Simulation summary

compound	space group	case	theory	remark	result	measured
CuPt-ordered InAlP2	R3m	Pb substituting for In, 1 in 7	PBE+D3	-	net magnetic moment of the simulation cell (spin only) 0.924 μB; highest spin moment of any atom 0.203 μB	-
monoclinic Al3Sc2YN6	P2/m	-	r2SCAN	-	conduction-band effective mass 0.34 mₑ	-
ZrSb	-	(001) film, about 8 Å thick, with Ga for the outermost Sb	PBEsol	-	E_vac − EF 3.66 eV	-
rock-salt ScN	-	oxygen substituting for nitrogen (ON), 1 in every 16 substituted	PBE	-	substitution energy -3.17 eV	-
CrO2	-	film, in (001) orientation,, with a thickness of about 7 Å	PBEsol	-	E_vac − EF 5.93 eV	-
SiO2	-	film, in (0001) orientation,, ≈9 Å thick, O → S substitution at the outermost O sites	HSE06@PBE	-	computed Eg^dir 4.231 eV	-
C	Fd-3m	Si substituting for C, 1 in 54	r2SCAN	-	computed max. energy gap near EF 3.993 eV; computed occupied-unoccupied gap 3.993 eV	undoped C (diamond, Fd-3m): band gap 5.6 eV (300 K)
rhombohedral ZnSiN2	R3m	(11-20) surface plane, 6.2 Å slab	PBE	-	VBM depth below vacuum 5.63 eV	-
monoclinic GaAlIn2P4	Cm	(0 1 0) surface plane, 4.0 Å slab	PBE	-	computed band gap 1.97 eV	bulk Al0.25Ga0.25In0.5P (alloy, F-43m): band gap 2.25 eV (disordered alloy, at direct-indirect crossover composition)
WC-type WN	-	(11-20) surface plane, 10.0 Å slab	PBEsol	-	E_vac − EF 4.53 eV	WN (phase not stated): work function 5 eV (capacitor top electrode material)
ZnGa2S4	R-3m	-	HSEsol	-	computed band gap 2.02 eV	-
tetragonal NiCo2Si6	I4/mmm	(1 0 0) surface plane, 5.7 Å slab	PBE	-	mean density of states in a window of roughly ±0.2 eV centred on EF 0.523 states/eV per atom	-
GaIn4AlTe3Se3	-	nanosheet	LDA	doubtful	VBM depth below vacuum 5.68 eV	-
CdHgS2	R3m	(11-20) surface, 4.1 Å film	PBEsol	-	average distance from each atom to its closest neighbor 2.451 Å; film thickness measured between the outermost atomic centers 2.487 Å; minimum interatomic distance 2.449 Å	-
monoclinic Ti2CN	C2/m	(0 1 0) surface plane, 4.5 Å slab	SevenNet-l3i5 (machine-learned potential)	-	surface formation energy 3.10 J/m^2	-
orthorhombic BAl2As2Sb	Imm2	(1 0 0) surface plane, 3.9 Å slab	PBEsol	-	VBM depth below vacuum 5.41 eV	-